Computed values

Q: What does optB88-vdW give for the (101̄0) surface plane of hexagonal Pd₆Ca₂Sb₃ (#189) (13.2 Å thick layer) (remark: doubtful: it includes the strain energy of another functional's geometry)?
A: The surface energy per unit area is 0.74 J/m2.

Task: estimate the mBEEF result for the (10-10) surface of MgSc2SnO6 (P-3m1) (11.6 Å film) (remark: doubtful: it includes the strain energy of another functional's geometry).
Answer: surface energy per unit area 0.69 J/m2

Q: What does SevenNet-0 (machine-learned potential) give for the (1 0 0) surface plane of tetragonal CuAg₃ (#129) (8.5 Å thick layer)?
A: The surface energy per unit area is 0.97 J/m2.

Task: estimate the SG4 result for the (112̄0) surface plane of rhombohedral ZnNiBe₆ (#166) (5.5 Å thick layer) (remark: doubtful: it includes the strain energy of another functional's geometry).
Answer: surface energy per unit area 1.96 J/m2

Q: What does mBEEF give for the (0 1 0) surface plane of orthorhombic nickel(II) metavanadate (#38) (10.7 Å thick layer) (remark: doubtful: it includes the strain energy of another functional's geometry)?
A: The surface energy per unit area is 0.50 J/m2.

Task: estimate the SevenNet-0 (machine-learned potential) result for the (1 1 0) surface plane of tetragonal AuNaC₂ (#123) (5.3 Å thick layer).
Answer: surface energy per unit area 0.13 J/m2

Task: estimate the EAM (force field) result for the (0 0 1) surface plane of orthorhombic Ni₅Pd₂Co (#71) (7.5 Å thick layer).
Answer: surface energy per unit area 2.25 J/m2

Task: estimate the GGA-PBEsol result for the (0 1 0) surface plane of monoclinic AlBiTe₃ (#11) (12.4 Å thick layer).
Answer: surface energy per unit area 0.19 J/m2

Task: estimate the r2SCAN meta-GGA result for the (0001) surface plane of rhombohedral Pt₃IrSb₈ (#148) (11.2 Å thick layer).
Answer: surface energy per unit area 1.11 J/m2

Q: What does r2SCAN meta-GGA give for the (100) surface of CaCoPdGe2 (I-4m2) (8.1 Å film) (remark: doubtful: it includes the strain energy of another functional's geometry)?
A: The surface energy per unit area is 1.34 J/m2.

Task: estimate the HSE06 hybrid DFT result for the (1 0 0) surface plane of tetragonal Rh₂Mg₂Sr (#127) (7.8 Å thick layer) (remark: doubtful: it includes the strain energy of another functional's geometry).
Answer: surface energy per unit area 1.33 J/m2

Q: What does MACE-MPA-0 (machine-learned potential) give for the (1 0 0) surface plane of monoclinic Sc₄YN₅ (#12) (13.9 Å thick layer)?
A: The surface energy per unit area is 2.56 J/m2.

Q: What does DFT-LDA give for the (1 1 0) surface plane of tetragonal GaZn₂Ti₃ (#123) (4.0 Å thick layer) (remark: doubtful: it includes the strain energy of another functional's geometry)?
A: The surface energy per unit area is 2.13 J/m2.

Q: What does HSE06 hybrid DFT give for the (11-20) surface of MgZn3Se3Te (P3m1) (10.3 Å film)?
A: The surface energy per unit area is 0.29 J/m2.

Q: What does r²SCAN+D3(BJ)-ATM give for the (101̄0) surface plane of hexagonal Zr₂Hf (#191) (12.9 Å thick layer)?
A: The surface energy per unit area is 2.31 J/m2.

Task: estimate the HSE06 hybrid DFT result for the (0 1 0) surface plane of monoclinic AlZn₃Ca₂ (#8) (4.5 Å thick layer) (remark: doubtful: it includes the strain energy of another functional's geometry).
Answer: surface energy per unit area 0.92 J/m2

Q: What does r2SCAN meta-GGA give for the (1 0 1) surface plane of tetragonal iridium(IV) oxide (#136) (7.7 Å thick layer)?
A: The surface energy per unit area is 2.02 J/m2.

Q: What does SevenNet-0 (machine-learned potential) give for the (1 0 0) surface plane of orthorhombic NiMgO₃ (#62) (10.2 Å thick layer)?
A: The surface energy per unit area is 0.84 J/m2.

Q: What does PET-OMAD-S (machine-learned potential) give for the (100) surface of Ga2STe2 (Imm2) (10.3 Å film)?
A: The surface energy per unit area is 0.36 J/m2.

Q: What does GGA-PBEsol give for the (1 1 0) surface plane of cubic W₃V (#225) (6.6 Å thick layer)?
A: The surface energy per unit area is 3.61 J/m2.

Task: estimate the HSE06 hybrid DFT result for the (112̄0) surface plane of rhombohedral MnSc₂MgO₆ (#148) (5.3 Å thick layer).
Answer: surface energy per unit area 1.28 J/m2

Task: estimate the r2SCAN meta-GGA result for the (1 0 0) surface plane of tetragonal SnPt₂ (#139) (7.8 Å thick layer).
Answer: surface energy per unit area 1.43 J/m2

Task: estimate the r²SCAN+SOC result for the (1 0 0) surface plane of tetragonal TlCs₂Cl₅ (#107) (7.7 Å thick layer) (remark: doubtful: it includes the strain energy of another functional's geometry).
Answer: surface energy per unit area 0.10 J/m2

Task: estimate the r2SCAN meta-GGA result for the (0 1 0) surface plane of monoclinic OsK₂Cs₂O₄ (#12) (6.4 Å thick layer).
Answer: surface energy per unit area 0.41 J/m2